Simulation summary

[rev-vdW-DF2] cyclo[BBB]* ring opening to BBB* over Mo(321) (remark: this method missed its lab check): reaction barrier measured from the adsorbed reactant = 0.18 eV
[rev-vdW-DF2] the reaction Ti(CH3CH(CH3)O)3* → Ti(CH3CH(CH3)O)2* + CH3CH(CH3)O* on N/Ti-terminated TiN(100) (remark: this method missed its lab check): reaction barrier measured from the adsorbed reactant = 1.41 eV
[rev-vdW-DF2] the reaction Al(CH3CH(CH2)CH3)2(Me-amd)* → Al(CH3CH(CH2)CH3)(Me-amd)* + CH3CH(CH2)CH3* on Al-terminated RuAl(100), Me-amd: N,N'-dimethylacetamidinate (remark: this method missed its lab check): reaction barrier measured from the adsorbed reactant = 0.61 eV, transition-state energy referenced to the vapour-phase reactant = -1.26 eV
[rev-vdW-DF2] Br loss from TiBr₄* to form TiBr₃* and Br* on the Si-terminated (111) facet of C54-type TiSi₂ already bearing 17.6 Ti adatoms per nm², slab area 1.36 × 10⁻¹⁴ cm² per cell (remark: this method missed its lab check on clean surfaces' barriers; the program warned about an electronic state; it may split as it lands): reaction barrier measured from the adsorbed reactant = 0.14 eV
[rev-vdW-DF2] reaction TaCp(CO)3* → TaCp(CO)2* + CO* on Si-terminated TaSi2(10-12) (remark: this method missed its lab check; the surface itself rearranges; the barrier may be far too high, as the path may not begin at the reactant's lowest pose; an earlier saddle may be higher): reaction barrier measured from the adsorbed reactant = 0.88 eV
[optB88-vdW//rev-vdW-DF2] reaction Ru(acac)2(CO)2* → Ru(acac)(CO)2* + acac* on Ru(0001) precovered with 7.5 H per nm², 1.59 nm² cell, acac: acetylacetonate (remark: the same calculation in rev-vdW-DF2 missed its lab check on clean surfaces' barriers; the saddle is mainly another motion than the bond's breaking): reaction barrier measured from the adsorbed reactant = 0.74 eV
[rev-vdW-DF2] reaction Hf(HN(CH3)2)(N(CH3)2)2(NH)* → Hf(N(CH3)2)2(NH)* + HN(CH3)2* on Hf/N-terminated HfN(100) (remark: this method missed its lab check; the program warned about an electronic state): reaction barrier measured from the adsorbed reactant = 1.09 eV
[rev-vdW-DF2] CH₂CH* → CH₂* + CH* on Al/Ir-terminated IrAl(110) (remark: this method missed its lab check): reaction barrier measured from the adsorbed reactant = 1.42 eV
[r2SCAN+rVV10//rev-vdW-DF2] reaction Cu(hfac)2* → Cu(CF3C(O)CC(CF3)O)(hfac)* + H* on Al-terminated θ-CuAl2(001), hfac: hexafluoroacetylacetonate (remark: the same calculation in rev-vdW-DF2 missed its lab check; the surface itself rearranges; it probably has a faster way to split): reaction barrier measured from the adsorbed reactant = 2.59 eV, transition-state energy referenced to the vapour-phase reactant = -3.91 eV
[optB88-vdW//rev-vdW-DF2] dissociation of adsorbed CHCC into adsorbed CCC and H on Ni(111) (remark: the same calculation in rev-vdW-DF2 missed its lab check): reaction barrier measured from the adsorbed reactant = 1.23 eV
[RPBE//rev-vdW-DF2] CH₃NH* → CH₃* + NH* on Si-terminated Mo₃Si(110): reaction barrier measured from the adsorbed reactant = 2.12 eV
[optB88-vdW//rev-vdW-DF2] H-H bond scission in adsorbed H₂ to give 2 H* on W(110) (remark: the same calculation in rev-vdW-DF2 missed its lab check): reaction barrier measured from the adsorbed reactant = 0.06 eV, transition-state energy referenced to the vapour-phase reactant = -0.31 eV
[RPBE//rev-vdW-DF2] dissociation of adsorbed CH₂CC(O)CHCCC into adsorbed CHCC(O)CHCCC and H on Ir(211): reaction barrier measured from the adsorbed reactant = 0.88 eV
[optB88-vdW//rev-vdW-DF2] the reaction Mo(NH3)F2* → Mo(NH2)(HF)F* on Mo/N-terminated β-Mo2N(001) (remark: the same calculation in rev-vdW-DF2 missed its lab check): reaction barrier measured from the adsorbed reactant = 1.10 eV
[optB88-vdW//rev-vdW-DF2] surface reaction SiCl₂(a) → SiCl(a) + Cl(a) on the Si termination of hexagonal MoSi₂(10-11) (remark: the same calculation in rev-vdW-DF2 missed its lab check; the saddle has no imaginary mode on a rigid slab; the surface itself rearranges): reaction barrier measured from the adsorbed reactant = 0.22 eV, transition-state energy referenced to the vapour-phase reactant = -2.16 eV
[RPBE//rev-vdW-DF2] the reaction SiCl3N(CH3)2* → SiCl2N(CH3)2* + Cl* on Ni-terminated δ-Ni2Si(100) (axes b < a < c): reaction barrier measured from the adsorbed reactant = 0.42 eV, transition-state energy referenced to the vapour-phase reactant = 0.46 eV
[optB88-vdW//rev-vdW-DF2] reaction Al(acac)(CH3)* → Al(CH3)* + acac* on Cu(111), acac: acetylacetonate (remark: the same calculation in rev-vdW-DF2 missed its lab check): reaction barrier measured from the adsorbed reactant = 2.05 eV
[RPBE//rev-vdW-DF2] the reaction Al(C2H5)3Cl* → Al(C2H5)2Cl* + C2H5* on Al/Co-terminated CoAl(110) (remark: close to its periodic image, so may depend on the cell's size; the barrier may be too low, as DFT didn't follow the whole path): reaction barrier measured from the adsorbed reactant = 0.07 eV
[r2SCAN+rVV10//rev-vdW-DF2] reaction W(cyclo[CCHCHCHCHCH])(C6H6)* → W(C6H6)* + cyclo[CCHCHCHCHCH]* on Si-terminated tetragonal WSi2(112) (remark: the same calculation in rev-vdW-DF2 missed its lab check): reaction barrier measured from the adsorbed reactant = 0.18 eV
[RPBE//rev-vdW-DF2] conversion of the SiClOC(CH₃)(CHC(CH₃)(O)) adsorbate to acetylacetonate and SiCl adspecies at the Si-terminated (111) face of NiSi₂, acac: acetylacetonate: reaction barrier measured from the adsorbed reactant = 1.00 eV
[r2SCAN+rVV10//rev-vdW-DF2] SiBrCH₃(a) → SiCH₃(a) + Br(a) on the Si-terminated (10-12) face of NbSi₂ (remark: the same calculation in rev-vdW-DF2 missed its lab check; the saddle has no imaginary mode on a rigid slab; the surface itself rearranges; the top lies below the separated reactants or products): reaction barrier measured from the adsorbed reactant = -0.03 eV
[RPBE//rev-vdW-DF2] scission of surface-bound CCHCO into surface-bound CHC and CO on Rh(211): reaction barrier measured from the adsorbed reactant = 0.37 eV
[rev-vdW-DF2] cleavage of CH₃NH₂* into CH₃* and NH₂* on IrSi(011) terminated by Si (axis convention b < a < c) (remark: this method missed its lab check): reaction barrier measured from the adsorbed reactant = 1.86 eV, transition-state energy referenced to the vapour-phase reactant = 0.29 eV
[rev-vdW-DF2] reaction Co(tmeda)Cl* → CoCl* + tmeda* on Co/Si-terminated CoSi(100) precovered with 15.4 Si per nm², 1.56 nm² cell, tmeda: tetramethylethylenediamine (remark: this method missed its lab check on clean surfaces' barriers; the surface itself rearranges; an adsorbed state may be short-lived; the saddle has no imaginary mode on a rigid slab; the layer is metastable; a lower path, on which other bonds change too, may exist; DFT didn't follow the whole path; the saddle is mainly another motion than the bond's breaking): reaction barrier measured from the adsorbed reactant = 1.12 eV